First-principles data

## K2RaMnV2O8 (P-3m1)
r2SCAN+U results
average electron effective mass: 3.60 m₀

## Hf15SiO32 (P1)
r2SCAN results
average electron effective mass: 7.10 m₀

## C12H12N2O8S (P-1)
r2SCAN+rVV10 results
average electron effective mass: 5.50 m₀

## Pb2TmSbO6 (C2/c)
r2SCAN results
average electron effective mass: 0.42 m₀